formula; system; functional; remark; transition level above valence band of bixbyite In2O3 (+4/0) [eV]
oxygen vacancy complexed with nitrogen in the vicinity of the interface of amorphous Al₂O₃ with bixbyite-type In₂O₃(001); 2.4 Å from interface 1, on the bixbyite In₂O₃ side; HISS; "one site in one model; the defect moves or rebonds away from this site; includes a wider rearrangement of the stack; an unsure charge correction; the same calculation in HSE06 missed its lab check"; 2.41